Simulation summary

r²SCAN predicts that a (1 1 2)-oriented Hf3Be2B4 surface [C2/m] has a work function of 4.21 eV.
HSE predicts that inverse spinel zinc orthostannate [Imma] has a computed least direct gap of 2.86 eV and a computed band gap with spin-orbit coupling of 2.86 eV.
r²SCAN+U predicts that BaSr11Co6Si12O42 [P1] has a magnetic moment of 0.00 μB per atom.
r²SCAN predicts that a (2 2 1)-oriented Sc5Ir4Si10 surface [P4/mbm] has a surface energy of 1.61 J/m².
HSE06 with spin-orbit coupling where it matters, at 300 K gives MgSn(BO3)2 [R-3] a density-of-states mass of the electrons in HSE06 of 0.74 mₑ.
r²SCAN gives Ta2As4O15 [P21] a formation energy of -1.78 eV per atom.
r²SCAN predicts that Lu5Pd4Si6 [C2/m] has a volume of 17.9 Å³ per atom.
r²SCAN+rVV10 predicts that a (01-12)-oriented Rb4MgCl6 surface [R-3c] has a surface energy of 0.34 J/m².
r²SCAN gives a (10-11)-oriented PrMg2Ni7Al2 surface [R-3m] (spin-restricted) a work function of 3.24 eV.
r²SCAN gives a (1 0 1)-oriented beta-barium tetraborate surface an adsorption energy of NH3 on a metal or metalloid ion of -0.86 eV.
r²SCAN predicts that HfNb5B6 [C2/m] has a formation energy of -0.66 eV per atom.
r²SCAN gives Hf3InC2 MAX phase a shear modulus of 119 GPa and a Young's modulus of 286 GPa.
r²SCAN predicts that the (100) surface of Cu4TiTe4 [P-43m] (remark: may be polar) has a surface energy of 0.92 J/m².
the study of doping limits (r²SCAN+rVV10, against HSE06's band edges) gives Y2GeSe4 [Fd-3m] a n-type doping limit below the conduction-band bottom of 1.04 eV and a p-type doping limit above the valence-band top of 0.00 eV.
r²SCAN gives Nb3PN [Cmcm] a bulk modulus of 249 GPa.
LDA gives the (10-12) surface of Zr5Sn3 [P63/mcm] a surface energy of 1.75 J/m².
r²SCAN gives the (0001) surface of ilmenite-type LiNbO3 [R-3] a surface energy of 0.33 J/m².
r²SCAN predicts that an isolated Cu impurity in HfZr2N3 [P-3m1] has a heat of solution of Cu of 0.89 eV, a heat of solution of Cu at saturation of 0.89 eV, a change of volume by one atom of Cu of -0.6 Å³ and an excess of the heat at saturation over that from the element of 0.00 eV.
r²SCAN+U gives ZnMnO3 [R-3] an elongation of the equilibrium shape of 1, a flatness of the equilibrium shape of 2.17, a share of the equilibrium shape on its main form of face of 36 %, a mean surface energy of the equilibrium shape of 1.08 J/m², a formation energy of a 5 nm particle of -1.728 eV per atom and a sphericity of the equilibrium shape of 0.85.
r²SCAN gives Ba7MnRu16O48 [P31m] (remark: the magnetic order is undecided) a largest atomic moment of 3.92 μB and a magnetisation of 0.05 T.
GGA-PBEsol predicts that Co4AlGe3 [R3] has a largest atomic moment of 0.29 μB, a magnetisation of 0.12 T, a size of the spin polarisation at Fermi level of 72 % and a lead of parallel spins over the best other order of 4 meV per magnetic atom.
HSE gives SrLuCuS3 [Cmcm] an energy of the cheapest swap of two unlike atoms of 1.93 eV.
r²SCAN gives Hf5ZrN3 [C2/m] a magnetic moment of 0.00 μB per atom.
r²SCAN+rVV10 gives the (101) surface of Cu2BeSiTe4 [I-42m] a surface energy of 0.53 J/m².